DFT results

Formula & Symmetry & System & Method & Remark & Result \\
\hline
AuInSb & P3m1 & (11$\bar{2}$0) surface, film thickness 8.1 Å & HSEsol & - & density of states within about 0.2 eV of the Fermi level 0.420 states/eV per atom \\
Cu3Au-type MnPd$_{3}$ & - & (111) surface, film thickness 4.4 Å & DFT (PBEsol) & doubtful & density of states within about 0.2 eV of the Fermi level 0.839 states/eV per atom; spin polarisation near the Fermi level -6.01 % \\
BaSc4Al5 & P4/mmm & - & HSE03 & - & density of states within about 0.2 eV of the Fermi level 0.451 states/eV per atom \\
Pt2AgB & P21/m & (100) surface, 11.2 Å film & r2SCAN meta-GGA & - & density of states within about 0.2 eV of the Fermi level 0.303 states/eV per atom \\
Li$_{2}$CuSn$_{2}$ & - & thin (001)-oriented layer, around 10 angstroms thick, outermost lithium swapped out for silver & r2SCAN meta-GGA & doubtful & density of states within about 0.2 eV of the Fermi level 0.386 states/eV per atom \\
Ir$_{3}$Se$_{2}$Te$_{4}$ & C2/m & (110) surface, film thickness 15.4 Å & DFT-LDA & - & density of states within about 0.2 eV of the Fermi level 0.357 states/eV per atom \\
Cr$_{4}$Ni & Fmmm & (010) surface, film thickness 3.9 Å & HSE06 hybrid DFT & - & density of states within about 0.2 eV of the Fermi level 0.552 states/eV per atom \\
VRh$_{8}$ & I4/mmm & (110) surface, film thickness 11.3 Å & DFT-LDA & - & density of states within about 0.2 eV of the Fermi level 1.352 states/eV per atom \\
Zr$_{2}$Ni$_{3}$CuGa$_{2}$ & P3m1 & (11$\bar{2}$0) surface, film thickness 4.1 Å & DFT (PBEsol) & - & density of states within about 0.2 eV of the Fermi level 0.836 states/eV per atom \\
SmAsTe & Pnma & (010) surface, film thickness 4.0 Å & DFT (PBEsol) & - & density of states within about 0.2 eV of the Fermi level 3.354 states/eV per atom; spin polarisation near the Fermi level 99.90 %; largest spin moment on one atom 5.680 μB \\
Ag$_{3}$Te & I4/mmm & - & EV93 & - & density of states within about 0.2 eV of the Fermi level 0.161 states/eV per atom \\
Sr$_{3}$ZnIn & Cmcm & - & r2SCAN meta-GGA & - & density of states within about 0.2 eV of the Fermi level 0.622 states/eV per atom \\
Ti$_{2}$InN & R3m & (11$\bar{2}$0) surface, film thickness 9.1 Å & r2SCAN meta-GGA & - & density of states within about 0.2 eV of the Fermi level 0.573 states/eV per atom \\
Rh$_{2}$NiAl$_{4}$ & R$\bar{3}$m & (0001) surface, film thickness 6.7 Å & r2SCAN meta-GGA & - & density of states within about 0.2 eV of the Fermi level 0.446 states/eV per atom \\
Ag8Al3 & C2/m & (100) surface, 8.8 Å film & MS1 & - & density of states within about 0.2 eV of the Fermi level 0.311 states/eV per atom \\
Y$_{3}$RhPd$_{2}$InSn$_{2}$ & Amm2 & - & AM05 & - & density of states within about 0.2 eV of the Fermi level 0.547 states/eV per atom \\